{"compound": "clean anatase TiO2(101) surface", "system": "ordered monolayer of the alcohol C10H5F17O (R-OH → RO* + H*, R = 1H,1H,2H,2H-perfluorodecyl, H* on a surface anion), 2.07 molecules/nm², 2 per cell", "method": "rev-vdW-DF2", "number of gauche defects in the chains [per cell]": 0, "number of adsorbate–surface bonds averaged over the molecules [per molecule]": 1, "average adsorbate–substrate bond length d(O–Ti) [Å]": 1.81}
{"compound": "bare (100) surface of MgO", "system": "ordered monolayer of the thiol C10H5F17S (R-SH → RS* + H*, R = 1H,1H,2H,2H-perfluorodecyl, H* on a surface anion), 2.84 molecules/nm², 1 per cell", "method": "rev-vdW-DF2", "remark": "protons moved, so the layer isn't quite the equation's product", "number of gauche defects in the chains [per cell]": 1, "number of adsorbate–surface bonds averaged over the molecules [per molecule]": 1, "S_ads–Mg_surf bond distance [Å]": 2.77}
{"compound": "bare W(110) surface", "system": "ordered monolayer of the phosphonic acid C18H39O3P (R-PO(OH)2 → RPO3H* + ½ H2, R = octadecyl), 4.72 molecules/nm², 1 per cell", "method": "rev-vdW-DF2", "number of gauche defects in the chains [per cell]": 0, "number of adsorbate–surface bonds averaged over the molecules [per molecule]": 3, "average adsorbate–substrate bond length d(O–W) [Å]": 2.27}
{"compound": "bare (10-10) surface of GaN", "system": "ordered monolayer of the carboxylic acid C19H38O2 (R-COOH → RCOO* + H*, R = octadecyl, H* on a surface anion), 2.43 molecules/nm², 2 per cell", "method": "rev-vdW-DF2", "number of gauche defects in the chains [per cell]": 0, "number of adsorbate–surface bonds averaged over the molecules [per molecule]": 2, "average adsorbate–substrate bond length d(O–Ga) [Å]": 2.00}
{"compound": "β-Si3N4(0001) surface with 6.0 OH/nm² and 6.0 NH/nm²", "system": "ordered monolayer of the aminosilane C10H16F9NSi (O-H* + R-SiMe2(NMe2) → O-SiMe2R* + HNMe2, R = 1H,1H,2H,2H-perfluorohexyl), 2 molecules/nm², 1 per cell", "method": "rev-vdW-DF2", "number of gauche defects in the chains [per cell]": 0, "number of adsorbate–surface bonds averaged over the molecules [per molecule]": 1, "Si_ads–O_surf bond distance [Å]": 1.68}
{"compound": "bare WC(0001), ending in W", "system": "ordered monolayer of the thiol C8H18S (R-SH → RS* + ½ H2, R = octyl), 4.55 molecules/nm², 1 per cell", "method": "rev-vdW-DF2", "number of gauche defects in the chains [per cell]": 0, "number of adsorbate–surface bonds averaged over the molecules [per molecule]": 3, "average adsorbate–substrate bond length d(S–W) [Å]": 2.50}
{"compound": "bare Ta(110) surface", "system": "ordered monolayer of the carboxylic acid C12H25NO2 (R-COOH → RCOO* + ½ H2, R = 11-aminoundecyl), 4.35 molecules/nm², 1 per cell", "method": "rev-vdW-DF2", "remark": "a carboxylate has bent over, and binds through its carbon too", "number of gauche defects in the chains [per cell]": 0, "number of adsorbate–surface bonds averaged over the molecules [per molecule]": 9, "average adsorbate–substrate bond length d(O–Ta) [Å]": 2.32, "average adsorbate–substrate bond length d(C–Ta) [Å]": 2.50}